Task: estimate the rev-vdW-DF2//r2SCAN+rVV10 result for the reaction Ni(py)* + 2 Cl* → Ni vacancy + NiCl2(py)(g) (py = pyridine) at a top Ni atom (originally bonded to 5 Cl) on NiCl2(10-14) (simulation cell with a 1.44 nm² cross-section parallel to the surface) (remark: not checked against measurements).
Answer: desorption energy of the etch product 2.86 eV

Q: What does HSE06-D3(BJ)//r2SCAN+rVV10 give for the reaction In(NH3)2* + 3 F* → In vacancy + InF3(NH3)2(g) at a top In atom (originally bonded to 3 O and 3 F) on fluorinated bixbyite In2O3(111), F areal density 3.4 × 10¹⁴ cm⁻² (simulation cell with a 1.78 nm² cross-section parallel to the surface) (remark: not checked against measurements; a state may be metastable)?
A: The desorption energy of the etch product is 3.41 eV.

Task: estimate the RPBE//r2SCAN+rVV10 result for the reaction Ga(Me2amd)2* + F* → Ga vacancy + GaF(Me2amd)2(g) (Me2amd = N,N'-dimethylacetamidinate) at a top Ga atom (originally bonded to 5 F) on GaF3(01-12), fivefold site (simulation cell with a 2.01 nm² cross-section parallel to the surface) (remark: not checked against measurements; a state may be metastable).
Answer: desorption energy of the etch product 0.66 eV

Q: What does rev-vdW-DF2//r2SCAN+rVV10 give for the reaction AlCl3(py)* + 3 H* (on O) → Al vacancy holding 3 H + AlCl3(py)(g) (py = pyridine) at a top Al atom (originally bonded to 3 O) on bare α-Al2O3(0001) (1.37 nm² cell) (remark: not checked against measurements; a state may be metastable)?
A: The desorption energy of the etch product is 2.19 eV.

Task: estimate the RPBE//r2SCAN+rVV10 result for the reaction Al(CO)* + 3 F* → Al vacancy + AlF3(CO)(g) at a top Al atom (originally bonded to 4 F and 2 O) on amorphous form of AlOF (after surface restructuring, in a cell of 1.39 nm²) (remark: not checked against measurements; a state may be metastable; one site of one small amorphous model).
Answer: desorption energy of the etch product 2.03 eV

Q: What does rev-vdW-DF2//r2SCAN+rVV10 give for the reaction Sn(PMe3)* + 4 F* → Sn vacancy + SnF4(PMe3)(g) at a top Sn atom (originally bonded to 6 F) on SnF4(001) (simulation cell with a 1.65 nm² cross-section parallel to the surface) (remark: not checked against measurements; a state may be metastable)?
A: The desorption energy of the etch product is 4.43 eV.

Q: What does HSE06-D3(BJ)//r2SCAN+rVV10 give for the reaction Mg(acnac)* + Cl* → Mg vacancy + MgCl(acnac)(g) (acnac = 4-iminopent-2-en-2-olate) at a top Mg atom (originally bonded to 5 Cl) on MgCl2(10-14) (simulation cell with a 1.56 nm² cross-section parallel to the surface) (remark: not checked against measurements)?
A: The desorption energy of the etch product is 2.93 eV.

Q: What does r2SCAN+rVV10 give for the reaction Zn(tfac)* + F* → Zn vacancy + ZnF(tfac)(g) (tfac = trifluoroacetylacetonate) at a top Zn atom (originally bonded to 4 F and 1 O) on fluorinated wurtzite ZnO(10-10) with 11.9 F/nm² (simulation cell with a 1.34 nm² cross-section parallel to the surface) (remark: not checked against measurements; the surface is metastable, as it has a lower form)?
A: The desorption energy of the etch product is 2.78 eV.

Task: estimate the ωB97M-V//r2SCAN+rVV10 result for the reaction Hf(CO)2* + 4 F* → Hf vacancy + HfF4(CO)2(g) at a top Hf atom (originally bonded to 5 F and 1 O) on F-covered amorphous HfO2 (6.7 F atoms/nm²) (simulation cell with a 1.19 nm² cross-section parallel to the surface) (remark: not checked against measurements; a state may be metastable; one patch of a glass that a learned potential made; the surface is metastable, as it has a lower form).
Answer: desorption energy of the etch product 4.00 eV

Q: What does RPBE//r2SCAN+rVV10 give for the reaction ScCl3* → Sc vacancy + ScCl3(g) at a top Sc atom (originally bonded to 5 F) on ScF3(100), fivefold site (simulation cell with a 1.62 nm² cross-section parallel to the surface) (remark: not checked against measurements; a state may be metastable; the vacancy's form may be peculiar to r2SCAN+rVV10)?
A: The desorption energy of the etch product is 3.22 eV.

Task: estimate the ωB97M-V//r2SCAN+rVV10 result for the reaction InH2* + F* → In vacancy + InH2F(g) at a top In atom (originally bonded to 6 F) on InF3(01-12) (simulation cell with a 1.17 nm² cross-section parallel to the surface) (remark: not checked against measurements; a state may be metastable).
Answer: desorption energy of the etch product 3.16 eV

Q: What does r2SCAN+rVV10 give for the reaction Hf(py)2* + 4 F* → Hf vacancy + HfF4(py)2(g) (py = pyridine) at a top Hf atom (originally bonded to already come out onto the surface, 6.3 Å from its site, and has 6 F) on fluorinated (-111) facet of m-HfO2 carrying 18.3 F per square nanometre (after surface restructuring, in a cell of 1.31 nm²) (remark: not checked against measurements; crowded by its periodic images; the surface has many rebuilt forms, and lower ones may exist; the surface is metastable, as it has a lower form)?
A: The desorption energy of the etch product is 4.25 eV.